DFT results

Task: estimate the PBE0@PBE result for a sheet of Sn2SeS3 (P-3m1) (2 layers).
Answer: electron affinity 4.72 eV

Task: estimate the LDA result for the (100) surface plane of matlockite (PbFCl) (t_film = 6.0 Å).
Answer: electron affinity 3.22 eV

Task: estimate the PBEsol result for the (11-20) surface plane of rhombohedral MgCdTe2 (R3m) (t_film = 7.0 Å).
Answer: electron affinity 3.46 eV

Task: estimate the PBE result for the (100) surface plane of stishovite (SiO2) (P42/mnm) (t_film = 4.2 Å).
Answer: electron affinity 4.42 eV
When SiO2 (amorphous) is measured, the electron affinity is 0.9 eV (300 K, approximate).

Q: What does PBEsol give for the (11-20) surface plane of rhombohedral InGaAsBi (R3m) (t_film = 8.8 Å)?
A: The electron affinity is 3.89 eV.

Q: What does HSE06@PBE give for the (11-20) surface plane of rhombohedral GeSi3 (R3m) (hydrogen-terminated film, 3.9 Å thick)?
A: The electron affinity is 2.59 eV.

Q: What does BLYP give for the (100) surface plane of tetragonal ZrO2 (P42/nmc) (t_film = 7.2 Å)?
A: The electron affinity is 2.32 eV.
When ZrO2 (phase not stated) is measured, the electron affinity is 2.5 eV.

Q: What does PBEsol give for the (001) surface plane of monoclinic AgAsO2 (C2) (t_film = 18.9 Å)?
A: The electron affinity is 2.94 eV.